First-principles data

HSE06 run on indium gallium nitride In2GaN3 (P3m1, trigonal), (11-20) face, 6.8 Å thick film finished: theoretical energy band gap = 1.6 eV
PBE0@PBE run on BaCaF4 (R-3m), (11-20) surface, 8.3 Å film finished: theoretical energy band gap = 8.2 eV
PBEsol run on Au, (111) surface slab, roughly 7 Å in thickness, outermost Au sites occupied by Cu finished: theoretical energy band gap = 0.0 eV
LAK run on (001) α-cristobalite GeO2 surface (P41212, tetragonal), 9.0 Å thick film finished: theoretical energy band gap = 2.5 eV; vs experiment: bulk GeO2 (rutile, P42/mnm): optical gap 5.35 eV (direct-allowed transition)